{"compound": "NbPdTa", "space_group": "P4/nmm", "system": "-4.5% (001) biaxial strain, out-of-plane dimension fixed", "method": "PBEsol", "electronic density of states near the Fermi level (within about 0.2 eV) [states/eV per atom]": 0.668, "strain energy [meV atom⁻¹]": 113.0, "average in-plane normal stress (+ tensile, − compressive) [GPa]": -26.62}
{"compound": "Ti3C2N", "space_group": "Immm", "system": "at 9 GPa", "method": "PBEsol", "electronic density of states near the Fermi level (within about 0.2 eV) [states/eV per atom]": 0.254}
{"compound": "Y2Zr2Se3S3", "space_group": "Pm", "method": "rev-vdW-DF2", "remark": "doubtful", "electronic density of states near the Fermi level (within about 0.2 eV) [states/eV per atom]": 0.278}
{"compound": "CoInMn₂", "space_group": "F4̄3m", "system": "(001)-plane biaxial strain: +1.2%", "method": "rSCAN", "remark": "doubtful", "electronic density of states near the Fermi level (within about 0.2 eV) [states/eV per atom]": 0.402, "average Fermi velocity [10⁵ m/s]": 2.868, "spin polarisation of the electronic states near the Fermi level [%]": 42.55, "largest local magnetic moment (spin contribution) [μ_B]": 3.463}
{"compound": "Se₈Sn₃Ti", "system": "2D form", "method": "PBEsol", "electronic density of states near the Fermi level (within about 0.2 eV) [states/eV per atom]": 0.173}
{"compound": "Au₄Hf₂Pd₃", "space_group": "C2/m", "system": "+2.4% [010] uniaxial strain", "method": "GAM", "electronic density of states near the Fermi level (within about 0.2 eV) [states/eV per atom]": 0.378}
{"compound": "LaIrPdSb2", "space_group": "P4/nmm", "system": "-1.5% uniaxial strain along [001]", "method": "vdW-DF-C09", "electronic density of states near the Fermi level (within about 0.2 eV) [states/eV per atom]": 0.423}
{"compound": "AlCoIrMn", "space_group": "P4/nmm", "system": "+1.6% [001] uniaxial strain", "method": "MS-B86bl", "electronic density of states near the Fermi level (within about 0.2 eV) [states/eV per atom]": 0.611, "spin polarisation of the electronic states near the Fermi level [%]": 70.95, "largest local magnetic moment (spin contribution) [μ_B]": 3.183}
{"compound": "Ba3Ag3AuIn2", "space_group": "Cm", "method": "HSE06", "electronic density of states near the Fermi level (within about 0.2 eV) [states/eV per atom]": 0.501}
{"compound": "BaSrRhSi", "space_group": "R3m", "method": "r2SCAN-L", "electronic density of states near the Fermi level (within about 0.2 eV) [states/eV per atom]": 0.974}
{"compound": "MoB", "space_group": "I41/amd", "system": "-1.5% uniaxial strain along [001]", "method": "LDA", "electronic density of states near the Fermi level (within about 0.2 eV) [states/eV per atom]": 0.327}
{"compound": "hexagonal C40 Si₂Ti", "method": "v2-sregTM", "electronic density of states near the Fermi level (within about 0.2 eV) [states/eV per atom]": 0.389}
{"compound": "YPt2Ge2", "space_group": "P4/nmm", "system": "at 6 GPa", "method": "r²SCAN", "remark": "doubtful: the cell's symmetry or starting geometry may have kept it from a lower structure", "electronic density of states near the Fermi level (within about 0.2 eV) [states/eV per atom]": 0.534}
{"compound": "Ga₃Ni₂Ti₃", "space_group": "P6̄2m", "system": "in the unit cell of Ti₃Ru₂Ga₃", "method": "rev-vdW-DF2", "electronic density of states near the Fermi level (within about 0.2 eV) [states/eV per atom]": 0.956}
{"compound": "AuCoRh", "space_group": "P4/nmm", "method": "LDA", "electronic density of states near the Fermi level (within about 0.2 eV) [states/eV per atom]": 1.355, "spin polarisation of the electronic states near the Fermi level [%]": -18.47, "largest local magnetic moment (spin contribution) [μ_B]": 1.590, "magnetocrystalline anisotropy energy (positive for an easy axis) [meV atom⁻¹]": 0.022, "magnetocrystalline anisotropy energy per unit volume (positive values favor an easy axis) [MJ/m³]": 0.253, "mL (most magnetic element) [μ_B]": 0.067}
{"compound": "Cu3SbSe4", "space_group": "I-42m", "system": "-1% uniaxial strain along [001]", "method": "optB88-vdW", "electronic density of states near the Fermi level (within about 0.2 eV) [states/eV per atom]": 0.307}
{"compound": "Y2Pt4PbGa", "space_group": "P-3m1", "method": "PBEsol", "electronic density of states near the Fermi level (within about 0.2 eV) [states/eV per atom]": 0.558}
{"compound": "SiSnTe₃", "space_group": "P3̄1m", "method": "HSE06", "electronic density of states near the Fermi level (within about 0.2 eV) [states/eV per atom]": 0.321}
{"compound": "FeGeMnRh", "space_group": "F4̄3m", "system": "(111)-plane biaxial strain: -2.4%", "method": "HSE06", "remark": "doubtful: the cells may be in different spin or electronic states, so their differences needn't come from the stated change", "electronic density of states near the Fermi level (within about 0.2 eV) [states/eV per atom]": 0.239, "spin polarisation of the electronic states near the Fermi level [%]": 40.90, "largest local magnetic moment (spin contribution) [μ_B]": 3.756}
{"compound": "CaSe₂Te", "space_group": "P4mm", "method": "PBEsol", "remark": "doubtful: the k-mesh, or the interpolation on it, may be too coarse", "electronic density of states near the Fermi level (within about 0.2 eV) [states/eV per atom]": 0.032}
{"compound": "Mo₃Ta₄", "space_group": "I4/mmm", "system": "-1% [100] uniaxial strain", "method": "r2SCAN-L", "electronic density of states near the Fermi level (within about 0.2 eV) [states/eV per atom]": 0.876, "strain energy [meV atom⁻¹]": 1.094, "σ (uniaxial, tension positive) [GPa]": -2.201}
{"compound": "CdMoF6", "space_group": "R-3", "system": "on the lattice of MgMoF6", "method": "PBEsol", "electronic density of states near the Fermi level (within about 0.2 eV) [states/eV per atom]": 0.939, "spin polarisation of the electronic states near the Fermi level [%]": 100, "largest local magnetic moment (spin contribution) [μ_B]": 1.228}
{"compound": "HfRu4Zn2Ge", "space_group": "P4/mmm", "method": "LDA (VWN)", "electronic density of states near the Fermi level (within about 0.2 eV) [states/eV per atom]": 0.996}
{"compound": "Bi2Te3-type In2Te3", "space_group": "R-3m", "system": "at 1 GPa", "method": "HISS+SOC", "electronic density of states near the Fermi level (within about 0.2 eV) [states/eV per atom]": 0.178}
{"compound": "FeS", "space_group": "P6₃/mmc", "method": "PBEsol", "electronic density of states near the Fermi level (within about 0.2 eV) [states/eV per atom]": 1.051, "GH [GPa]": 99.04, "Young's modulus (Voigt–Reuss–Hill average) [GPa]": 255.8, "elastic stiffness coefficient c11 [GPa]": 317.4, "elastic stiffness coefficient c12 [GPa]": 157.5, "elastic stiffness coefficient c13 [GPa]": 125.7}
{"compound": "Ge5C3", "space_group": "P-4m2", "method": "HSE06", "electronic density of states near the Fermi level (within about 0.2 eV) [states/eV per atom]": 0.087}
{"compound": "Co₅In₂Ni", "space_group": "R3m", "system": "in the unit cell of Co₅Pd₂Ni", "method": "r²SCAN", "electronic density of states near the Fermi level (within about 0.2 eV) [states/eV per atom]": 0.677, "spin polarisation of the electronic states near the Fermi level [%]": -53.93, "largest local magnetic moment (spin contribution) [μ_B]": 2.012}
{"compound": "In₄Sc", "space_group": "P2₁/m", "system": "in the unit cell of YIn₄", "method": "HSE06", "electronic density of states near the Fermi level (within about 0.2 eV) [states/eV per atom]": 0.420}
{"compound": "RuNiGeSi", "space_group": "P21", "method": "SCAN", "remark": "doubtful: the average over energy may be far from the value at the Fermi level itself, and can even change the other way", "electronic density of states near the Fermi level (within about 0.2 eV) [states/eV per atom]": 0.200}
{"compound": "Ag₄CuIn", "space_group": "F4̄3m", "method": "MS-PBEl", "electronic density of states near the Fermi level (within about 0.2 eV) [states/eV per atom]": 0.342}
{"compound": "RuYZn₄", "space_group": "F4̄3m", "method": "MS2", "electronic density of states near the Fermi level (within about 0.2 eV) [states/eV per atom]": 0.511}
{"compound": "Co₃Ru₂", "space_group": "P4/mmm", "method": "BEEF-vdW", "electronic density of states near the Fermi level (within about 0.2 eV) [states/eV per atom]": 1.359, "spin polarisation of the electronic states near the Fermi level [%]": -23.16, "largest local magnetic moment (spin contribution) [μ_B]": 1.768}